According to PBEsol on r2SCAN geometries, Ti-for-Ni substitution in amorphous Ni55W45 (average over sites) (remark: not checked against measurements; a learned potential made the glass) has an E_sub (vs. bulk Ti and bulk Ni) of -0.18 eV. At the RPBE//rev-vdW-DF2 level, SiH3N(CH3)2 adsorbed on Si-terminated CoSi2(111) precovered with 3.4 ethylcyclopentadienyl (EtCp) per nm² (1.49 nm² surface supercell) (remark: the same calculation in rev-vdW-DF2 missed its lab check on clean surfaces; the layer has a lower arrangement that the search missed) shows a ΔE_ads (negative for stable adsorption) of 0.22 eV. At the DD-r2SCAN level, a defect pair of Ga-site Sc and a N interstitial in GaN (N↑ − N↓ equivalent to 1 μB at q = +2 and 2 μB at q = +1) (remark: the carrier changes its orbital on the way; from an extrapolated curve; such barriers missed their lab check, and real ones can be far lower) shows a classical hole-capture energy barrier from the crossing of the configuration-coordinate curves, initial charge +1 of 0.09 eV and a Marcus-theory energy barrier to hole capture, initial charge +1 of 0.10 eV. At the PBEsol on r2SCAN geometries level, the recoil ejection of HfCl from the surface of rearranged form of bare monoclinic HfO2(001), then modified (O replaced by 2 Cl: 2.8 per nm²) (kick along the outward normal to the group HfCl as a whole with ligands that it shared with its neighbours, which has 5 Hf-O, 1 Hf-Cl and 1 Cl-Hf bonds to the surface and whose Hf lies 3.62 Å below the highest atom, 1.06 nm² cell at 0 K) (remark: not checked against measurements) shows a single-point removal energy of neutral HfCl with no geometry optimization of 20.87 eV. At the TASK on r2SCAN geometries level, bulk InP (F-43m) in which 1.56% of the phosphorus sites are occupied by arsenic (impurity density 3.1×10²⁰ cm⁻³) (periodic doping, neutral charge state, lattice vectors held at pristine r2SCAN+rVV10 values, SOC off) (remark: the same calculation in HSE06 missed its lab check) shows a calculated Eg(doped) − Eg(undoped), taken between host-like band edges of -0.011 eV. At the r2SCAN+rVV10 level, the band of the skeletal bend at N bonded to Al and two C (mixed with the motion of the slab's own bonds; Al-N stretch of N bonded to Al and two C; one mode per cell) at the reacting site after the step Hf(NMe2)4 → Hf(NMe2)3* + NMe2* on bare Al(111) (1.1 nm² cell) (remark: the product may have lower forms) shows an assigned motion's contribution to the vibrational band of 30 %. According to a collision-limit estimate on ωB97M-V//PBE0-D3(BJ), the gas-phase reaction [RhCl(CO)2]2 → 2 RhCl(CO)2 (remark: not checked against measurements) has a log10 of the upper-bound first-order rate constant (s⁻¹) in the high-pressure limit at 200 °C of -8.2, a log10 of the upper-bound first-order rate constant (s⁻¹) in the high-pressure limit at 300 °C of -3.3 and a log10 of the upper-bound first-order rate constant (s⁻¹) in the high-pressure limit at 400 °C of 0.2. According to HSE06 on r2SCAN+rVV10 geometries, layered hexagonal (held flat) Al0.75Sc0.25N with Zr on 6.25% of the cation sites and compensating vacancies on 2.08% of the cation sites (clamped to the wurtzite phase's (0001) plane at +2% biaxial strain, one quasi-random Al32Sc12Zr3N48 cell) (remark: not checked against measurements) has a ΔE relative to the wurtzite film of 100.6 meV per formula unit.